Computed values

AM05 gives tetragonal Tl2MgSiTe4 (space group I-42m) a formation enthalpy of -0.36 eV/atom.
rVV10 gives tetragonal GaSbSe4 (space group P-42c) a CBM effective mass of 0.88 m₀.
r2SCAN predicts that rhombohedral In2CdSiO6 (space group R3) (ε_biax = +2.25% in the (0001) plane, all other strains zero) has a strain energy E_s of 16.89 meV atom⁻¹ and a direction-averaged in-plane stress σ_ip (positive for tension) of 9.977 GPa.
vdW-DF3-opt2 gives tetragonal Ag2RuSc3 (space group P4/mmm) (+1% strain applied along the [001] axis) a computed band gap of 0.00 eV.